First-principles data

r2SCAN meta-GGA predicts that a neutral tantalum-on-molybdenum antisite (next to 6 Se) in Ta2Mo2Se5Te3 [P3m1] (periodic cell with 36 atoms) (remark: doubtful) has a net magnetic moment of the simulation cell (spin only) of 4.785 Bohr magnetons.
DFT (PBEsol) predicts that a neutral S vacancy (site 1 of 4) in Cd4HgS4Se [Cm] (30-atom cell, from the pure elements) has an energy of formation of 2.69 eV.
HSE06 hybrid DFT predicts that the (010) surface of Au2ZnAl2 [Pmmn] (6.5 Å film) (remark: doubtful) has an average DOS within approximately ±0.2 eV of the Fermi level of 0.202 states/eV per atom.
r2SCAN meta-GGA gives the (1 0 0) surface of LaHf2Ir2 [I4/mmm] (6.7 Å slab) a surface energy σ of 1.77 J/m^2.
r2SCAN meta-GGA gives a neutral indium vacancy (site 2 of 5) in In5Ga2P3As4 [Cm] (periodic cell with 42 atoms) (remark: doubtful: the moment doesn't fit the electron count, so bands are partly filled on this k-mesh) a net magnetic moment of the simulation cell (spin only) of 0.777 Bohr magnetons and a largest atomic spin magnetic moment of 0.249 Bohr magnetons.
SCAN0 gives a neutral Al-on-As antisite (site 5 of 5) in In4Al2PAs5 [P3m1] (36-atom cell) (remark: doubtful: the moment doesn't fit the electron count, so bands are partly filled on this k-mesh) a net magnetic moment of the simulation cell (spin only) of 1 Bohr magnetons and a largest atomic spin magnetic moment of 0.092 Bohr magnetons.
r2SCAN meta-GGA gives Ti substituting for V in VRuPtNi [Pmmm] (1 in 8) a substitution energy of -1.19 eV.
r2SCAN meta-GGA gives Ni5Pt3Pd6Al2 [C2] an E_f of -0.30 eV/atom.
r²SCAN-L gives cadmium at the magnesium position in CaMgAg5 [I-4m2] (substituted fraction x = 1/4) an average DOS within approximately ±0.4 eV of the Fermi level of 0.359 states/eV per atom.
DFT-LDA predicts that the (0 1 0) surface of tungsten diarsenide [C2/m] (8.2 Å slab) (remark: doubtful: it includes the strain energy of another functional's geometry) has a surface energy σ of 1.76 J/m^2.
HSE06 hybrid DFT predicts that the (11-20) surface of Hf4Sb2AsP [P-3m1] (5.7 Å slab) has a theoretical VBM–CBM gap of 0.00 eV.
HSE06 hybrid DFT gives CuInSnTeSe3 [P1] a mean atomic volume of 28.6 Å³/atom.
r2SCAN meta-GGA gives the (001) surface of rock-salt ThN [Fm-3m] (10.2 Å film) an average DOS within approximately ±0.2 eV of the Fermi level of 0.429 states/eV per atom.
evGW0@r²SCAN predicts that Si substituting for Be in wurtzite BeO [P63mc] (1 in 24) has a theoretical gap between the highest occupied and lowest unoccupied levels of 5.779 eV.
HSE06 hybrid DFT gives Pb4Sn4Se2SbTe5 [R3m] (middle one of the dopant pairs) a theoretical gap between the highest occupied and lowest unoccupied levels of 0.000 eV.
MS-PBEl gives the (0 0 1) surface of UCrO4 [P21/c] (10.7 Å slab) a largest atomic spin magnetic moment of 2.803 Bohr magnetons.